Q: What does TASK give for ZrIn2S5 (P-3m1, trigonal)?
A: The calculated TASK lowest direct band gap minus fundamental band gap is 0.49 eV.

Q: What does TASK give for BaSe2 (C2/c, monoclinic)?
A: The calculated TASK lowest direct band gap minus fundamental band gap is 0.09 eV.

Task: estimate the TASK result for Be2PH (P21/c, monoclinic).
Answer: calculated TASK lowest direct band gap minus fundamental band gap 0.17 eV

Task: estimate the TASK result for Li4Al20O31 (R3).
Answer: calculated TASK lowest direct band gap minus fundamental band gap 0.03 eV

Task: estimate the TASK result for TaTiAlO6 (P42nm, tetragonal).
Answer: calculated TASK lowest direct band gap minus fundamental band gap 0.00 eV

Q: What does TASK give for TiSi2O3N2 (Cmcm, orthorhombic)?
A: The calculated TASK lowest direct band gap minus fundamental band gap is 0.17 eV.

Q: What does TASK give for Sr2AgSc2Ge2VO12 (Ibca, orthorhombic)?
A: The calculated TASK lowest direct band gap minus fundamental band gap is 0.03 eV.

Task: estimate the TASK result for Se6S2 (P21/c, monoclinic).
Answer: calculated TASK lowest direct band gap minus fundamental band gap 0.00 eV

Task: estimate the TASK result for Sc2TiO5 (Cmcm).
Answer: calculated TASK lowest direct band gap minus fundamental band gap 0.11 eV

Q: What does TASK give for AlGaTeSe (P63mc, hexagonal)?
A: The calculated TASK lowest direct band gap minus fundamental band gap is 0.49 eV.

Task: estimate the TASK result for GaIn2LiAs2Se2 (P-4m2, tetragonal).
Answer: calculated TASK lowest direct band gap minus fundamental band gap 0.00 eV

Q: What does TASK give for AlC2P (I-42d, tetragonal)?
A: The calculated TASK lowest direct band gap minus fundamental band gap is 0.00 eV.

Task: estimate the TASK result for AlGa3TeSe3 (P3m1, trigonal).
Answer: calculated TASK lowest direct band gap minus fundamental band gap 0.35 eV

Task: estimate the TASK result for GaBP2 (I-42d, tetragonal).
Answer: calculated TASK lowest direct band gap minus fundamental band gap 0.13 eV

Task: estimate the TASK result for VHgAg3O4 (P1, triclinic).
Answer: calculated TASK lowest direct band gap minus fundamental band gap 0.16 eV

Task: estimate the TASK result for ScGa3N4 (Cm).
Answer: calculated TASK lowest direct band gap minus fundamental band gap 0.09 eV

Q: What does TASK give for zinc-blende GaN?
A: The calculated TASK lowest direct band gap minus fundamental band gap is 0.00 eV.

Task: estimate the TASK result for Zn5GeAs2S4 (P-4m2, tetragonal).
Answer: calculated TASK lowest direct band gap minus fundamental band gap 0.00 eV

Q: What does TASK give for ZrSeS2 (P21/m, monoclinic)?
A: The calculated TASK lowest direct band gap minus fundamental band gap is 0.06 eV.

Task: estimate the TASK result for CuAu-I ordered In0.5Ga0.5As.
Answer: calculated TASK lowest direct band gap minus fundamental band gap 0.00 eV

Task: estimate the TASK result for MgGe2B12 (Pnma, orthorhombic).
Answer: calculated TASK lowest direct band gap minus fundamental band gap 0.11 eV

Q: What does TASK give for TaTiBaRbO6 (R3m, rhombohedral)?
A: The calculated TASK lowest direct band gap minus fundamental band gap is 0.00 eV.

Task: estimate the TASK result for wurtzite MgTe (P63mc, hexagonal).
Answer: calculated TASK lowest direct band gap minus fundamental band gap 0.00 eV

Q: What does TASK give for chalcopyrite CuBSe2?
A: The calculated TASK lowest direct band gap minus fundamental band gap is 0.00 eV.

Task: estimate the TASK result for ordered Mg0.5Zn0.5O (Pmc21, orthorhombic).
Answer: calculated TASK lowest direct band gap minus fundamental band gap 0.00 eV

Task: estimate the TASK result for PtSnS4 (P-3m1).
Answer: calculated TASK lowest direct band gap minus fundamental band gap 0.54 eV

Q: What does TASK give for BaTeO3 (R3m, rhombohedral)?
A: The calculated TASK lowest direct band gap minus fundamental band gap is 0.00 eV.

Q: What does TASK give for BeGeP2 (Pmc21)?
A: The calculated TASK lowest direct band gap minus fundamental band gap is 0.65 eV.

Task: estimate the TASK result for BaAgHSe (P4/nmm).
Answer: calculated TASK lowest direct band gap minus fundamental band gap 0.00 eV

Q: What does TASK give for ordered Sb2Se0.5S2.5 (Pmn21, orthorhombic)?
A: The calculated TASK lowest direct band gap minus fundamental band gap is 0.14 eV.

Task: estimate the TASK result for TiLi2O2 (P31m, trigonal).
Answer: calculated TASK lowest direct band gap minus fundamental band gap 0.12 eV

Q: What does TASK give for GaLiB2O5 (Ima2, orthorhombic)?
A: The calculated TASK lowest direct band gap minus fundamental band gap is 0.03 eV.